Within PBEsol, Ge$_{2}$SnSSe$_{2}$ (C2) (remark: doubtful: it relaxed to a cell whose proportions differ from the given one's by over 8%) is found to have a mean atomic volume of 22.6 A^3/atom. Within SCAN+rVV10, La2ScAlO6 (C2/m) (remark: doubtful: it includes the strain energy of another functional's geometry) is found to have a ΔE$_{f}$ of -3.86 eV atom⁻¹. Within WC, RbKMnF6 (F-43m) (spins up-up-down-down) is found to have a maximum local spin moment of 2.374 μ_B and a ΔE vs. the calculation with initially parallel spins of -0.678 meV per Mn atom. Experiment gives unstrained AlCuTe2 (I-42d) a band gap of 2.06 eV. chalcopyrite AlCuTe$_{2}$ (+3% biaxial strain in the (001) plane) was studied in B3LYP, where its computed direct band gap equals 2.340 eV. tetragonal BaNi2As2 (I4/mmm) was studied in PBEsol, where its density of electronic states g(E) within roughly 0.2 eV on either side of the Fermi level equals 0.752 states/eV per atom. Within r2SCAN, ε-Ti2N (P42/mnm) (+1.2% biaxial strain in the (110) plane) is found to have an out-of-plane strain ε$_{⊥}$ for the (110) orientation of -0.610 %. Within TM, NbTaZr (P3m1) is found to have a reflectance at 589 nm of 53.32 %, a RI at 589 nm of 2.205, an imaginary refractive index (589 nm) of 2.937, a RI at 193 nm of 0.879 and an imaginary refractive index (193 nm) of 2.678. Within MS-PBEl, Ga$_{6}$N$_{3}$P$_{2}$As (Pmm2) is found to have a mean atomic volume of 16.0 A^3/atom. Within r2SCAN, Au3Mg (I4/mmm) (+1% uniaxial strain along [001]) is found to have a strain averaged over the two transverse directions of -0.447 %. AlPO2Se2 (P1) was studied in r2SCAN, where its compression modulus equals 26 GPa. ZrMoN$_{2}$ (P$\bar{6}$m2) was studied in MACE-MPA-0 (machine-learned potential) (remark: doubtful: it relaxed to a cell whose proportions differ from the given one's by over 8%), where its c$_{44}$ equals 116.2 GPa, its VRH Poisson's ratio equals 0.324, its polycrystalline longitudinal sound velocity equals 6.526 km/s, its isotropic aggregate V$_{S}$ equals 3.332 km/s and its elastic Debye temperature θ$_{D}$ equals 497.1 K. Within r2SCAN, NbZnF$_{6}$ (Fm$\bar{3}$m) (-1.5% biaxial strain in the (001) plane, other dimensions held) (remark: doubtful: the average over energy may be far from the value at the Fermi level itself, and can even change the other way) is found to have a density of electronic states g(E) within roughly 0.2 eV on either side of the Fermi level of 1.838 states/eV per atom. Ir2BC3 (Fmm2) was studied in PBEsol (remark: doubtful), where its minimum optical phonon frequency ω$_{min}$ at the Γ point (imaginary modes negative) equals 61.90 1/cm. Al$_{2}$Zr$_{6}$PN (C2/m) was studied in r2SCAN, where its ΔE$_{f}$ equals -0.96 eV atom⁻¹. Ga$_{5}$OsU (P4/mmm) (+2% biaxial strain in the (100) plane) was studied in PBEsol, where its mean atomic volume equals 18.2 A^3/atom. Within HSE06+D3, CIN (R3m) is found to have a compression modulus of 8 GPa. SnSi2O6 (C222) (at 5 GPa) was studied in rigid-ion Morse (force field), where its mean atomic volume equals 16.1 A^3/atom. Cu$_{2}$MgSiSSe$_{3}$ (Cm) (-1.6% biaxial strain in the (001) plane) was studied in HSE06, where its mean atomic volume equals 21.1 A^3/atom. Bi3SbTe6 (R-3m) (R-3m order with 17% unlike pairs) was studied in r2SCAN+rVV10, where its mass per unit volume equals 7.273 g/cm³, its average nearest-neighbor distance equals 3.085 Å, its a equals 4.370 Å and its c-axis length equals 125.4 Å. Within SevenNet-l3i5 (machine-learned potential), TiRhCu4 (F-43m) is found to have a mean atomic volume of 12.8 A^3/atom. Within vdW-DF2, RhNa$_{3}$O$_{4}$ (I4/mmm) (remark: doubtful: it includes the strain energy of another functional's geometry) is found to have a ΔE$_{f}$ of -1.38 eV atom⁻¹. SnMgCu$_{2}$STe$_{3}$ (Cm) was studied in HSE06, where its computed band-gap energy equals 0.96 eV. Within rVV10, C$_{8}$H$_{6}$Te$_{2}$ (P2$_{1}$/c) is found to have a minimum optical phonon frequency ω$_{min}$ at the Γ point (imaginary modes negative) of 29.44 1/cm. Within MS0, AlYCO (R$\bar{3}$m) (remark: doubtful: it includes the strain energy of another functional's geometry) is found to have a ΔE$_{f}$ of -1.81 eV atom⁻¹. Within PET-OMat-S (machine-learned potential), InAuNi$_{2}$ (Pm$\bar{3}$m) is found to have a mean atomic volume of 14.8 A^3/atom. Ag2InAsS4 (Ama2) was studied in M06-SX (remark: doubtful: the cells may differ in a second way, such as a distortion that only some of them made, so their differences needn't come from the stated change), where its computed band-gap energy equals 2.68 eV. Pb$_{3}$Ir$_{4}$FeLa$_{2}$ (P$\bar{4}$m2) was studied in PBEsol (remark: without LO-TO splitting), where its ω$_{max}$(Γ) equals 191 1/cm. TiZr$_{4}$LuGe$_{4}$ (P4/m) was studied in SevenNet-l3i5 (machine-learned potential), where its compression modulus equals 122 GPa. Mo$_{15}$Ta (Pm$\bar{3}$m) (+1.5% biaxial strain in the (001) plane, other dimensions held) was studied in EAM (force field), where its strain-induced change in total energy equals 13.00 meV atom⁻¹ and its mean in-plane stress (negative in compression) equals 8.509 GPa. Sr2Zn3Al5 (P-4m2) was studied in HSE06 (remark: doubtful: it includes the strain energy of another functional's geometry), where its ΔE$_{f}$ equals -0.26 eV atom⁻¹. Within PBEsol+D3, Sr$_{2}$Ge$_{3}$O$_{8}$ (C2/m) is found to have a computed band-gap energy of 2.85 eV. cubic spinel Ga$_{2}$ZnO$_{4}$ (+1.5% biaxial strain in the (001) plane, other dimensions held) was studied in M08-HX, where its computed direct band gap equals 7.874 eV.